DFT results

RPBE on r2SCAN geometries run on cubic NiAl (space group Pm-3m), Ru diffusing by the vacancy mechanism, occupying the Ni lattice site, associated with a missing Ni atom (remark: not checked against measurements) finished: Eb(solute–vacancy), with Eb > 0 for attraction = 0.04 eV